DFT results

rhombohedral Hf₂Ti₃Cr₂N₇ (R3m); DFT-PBEsol; enthalpy of formation -1.5 eV per atom
wurtzite-stannite SnHgAg₂Se₄; DFT (r2SCAN); enthalpy of formation -0.3 eV per atom
trigonal TaZrC₂ (P3̄m1); PET-OMat-S (machine-learned potential); enthalpy of formation -0.8 eV per atom
In2Au4SbBi (Fmmm); SCAN+rVV10 (remark: doubtful: it relaxed to a cell whose proportions differ from the given one's by over 8%); enthalpy of formation -0.2 eV per atom
monoclinic SnCdCu₂S₂Se₂ (Pc); hybrid DFT (HSE06); enthalpy of formation -0.5 eV per atom
cubic SnNiCr (F4̄3m); PET-OMat-S (machine-learned potential) (remark: not the ground state); enthalpy of formation 0.1 eV per atom
tetragonal TaPbNO₂ (P4/mmm); DFT (r2SCAN); enthalpy of formation -1.8 eV per atom
Pb₂SSe, nanosheet; PET-OMat-S (machine-learned potential); enthalpy of formation -0.5 eV per atom
rhombohedral Pb₅S₂SeTe₂ (R3̄m); DFT (r2SCAN); enthalpy of formation -0.6 eV per atom
TiAg2Al (Fm-3m); DFT (r2SCAN); enthalpy of formation -0.1 eV per atom
monoclinic ScNa₂SbSe₂S₂ (P2/m); PET-MAD-S 1.6 (machine-learned potential); enthalpy of formation -1.3 eV per atom
anti-CdI2-type Ti2O (P-3m1); RPA@r2SCAN; enthalpy of formation -1.9 eV per atom
InScPt2Ga2 (P-3m1); hybrid DFT (HSE06) (remark: doubtful: it includes the strain energy of another functional's geometry); enthalpy of formation -0.9 eV per atom
monoclinic TaNaI₆ (C2/m); DFT (LDA) (remark: doubtful: it includes the strain energy of another functional's geometry); enthalpy of formation -1.1 eV per atom
LiMgPtSb (F-43m); DFT (r2SCAN); enthalpy of formation -0.7 eV per atom
hexagonal InSeBr (indium selenide bromide) (P6₃mc); vdW-DF3-opt1; enthalpy of formation -0.8 eV per atom